InGaSSe₂ (space group Cc, No. 9) was studied in vdW-DF3-opt1, where its energy of mixing ΔE_mix (reference states: Ga₂SSe₂ and In₂SSe₂, both in space group Imm2) equals -1.963 meV/atom. InGa₃S₂Se₄ (space group P1, No. 1) was studied in DFT (LDA) (remark: doubtful: it includes the strain energy of another functional's geometry), where its energy of mixing ΔE_mix (reference states: Ga₂SSe₂ and In₂SSe₂, both in space group Imm2) equals 2.669 meV/atom.